First-principles data

| compound | symmetry | method | directional harmonic mean hole mass ⟨1/mh*⟩⁻¹ [m_e] |
|---|---|---|---|
| Li₂BaSiSTe₃ | Cm, No. 8 | HSE12s | 0.559 |